Computed values

compound, symmetry, functional, E_f [eV/atom], lab value
RaB2O4, Pbcn, r2SCAN+rVV10, -2.86, -
α-HfNI, -, r2SCAN, -1.66, -
RhCu₂Be₃, #164, r2SCAN, -0.30, -
Hf₁₂Hg₃Pb₂B₆Bi₅, #187, r2SCAN+rVV10, -0.48, -
VSbO5, P2/c, r2SCAN+rVV10, -1.99, -
L12 ZrPt₃, #221, r2SCAN, -1.10, ZrPt3 (P63/mmc): formation enthalpy -552 kJ/mol (298 K)
Cs3Nb8O12, I4/mmm, r2SCAN, -2.31, -
shandite-type Ni₃Sn₂S₂, -, r2SCAN, -0.39, -
Zr₃O₅(TeO₃), #2, r2SCAN, -3.02, -
ZnTiN2, Pna21, r2SCAN, -1.06, -
KPdTe, #129, r2SCAN+rVV10, -0.64, -
ZrSi2-type TiGe₂, -, r2SCAN, -0.41, -
RbGa₃O₅, #19, r2SCAN, -2.04, -
SrLaTa₄N₈, #38, r2SCAN, -1.40, -
CoRuAu₄Al₃, #63, r2SCAN, -0.39, -
Sc2O2Se, Pnma, r2SCAN, -3.24, -
Cd₄SeS₃, #221, r2SCAN+rVV10, -0.72, -
Ru₃Rh, #12, r2SCAN, -0.01, -
LiCd2In5As4Te4, P-421m, r2SCAN, -0.51, -
Nd₂PdO₄, #64, r2SCAN, -2.80, -
AgPd₃O₆, #65, r2SCAN, -0.49, -
NiPd2Te2, P21/m, r2SCAN, -0.28, -
Ca₅Ag₁₂CdTe₁₂, #2, HSEsol, -0.73, -
Pb2HfO4, P42/mbc, r2SCAN, -2.34, -
Zr₃O, #155, r2SCAN, -1.52, -
LuCuZn₂O₄, #164, r2SCAN, -2.09, -
Ba₃₂Ga₁₂O, #1, r2SCAN+rVV10, -0.39, -
Lu2Mg3O6, Cmc21, r2SCAN, -3.27, -
BaSc₂Se₄, #62, HSEsol, -2.12, -
Sr3BiO, Pm-3m, r2SCAN+rVV10, -1.69, -
CrCo₇As₂₄, #148, r2SCAN, -0.26, -
Nd₂SmPa₃O₁₂, #70, r2SCAN, -3.95, -